{"compound": "LiRuSc2", "space_group": "Fm-3m", "method": "DFT-LDA", "remark": "without LO-TO splitting", "top optical phonon [cm-1]": 410}
{"compound": "ordered Si0.625Ge0.375", "space_group": "P-43m", "system": "at 0.5 GPa", "method": "r²SCAN", "remark": "without LO-TO splitting", "top optical phonon [cm-1]": 477}
{"compound": "ordered Sn0.2Si0.8C", "space_group": "P3m1", "system": "under biaxial strain of +1.5% in the (11-20) plane", "method": "GFN1-xTB (tight binding)", "remark": "without LO-TO splitting", "top optical phonon [cm-1]": 829}
{"compound": "Al2NiNb", "space_group": "I-4m2", "system": "under biaxial strain of +3% in the (001) plane", "method": "MACE-MPA-0 (machine-learned potential)", "remark": "without LO-TO splitting", "top optical phonon [cm-1]": 314}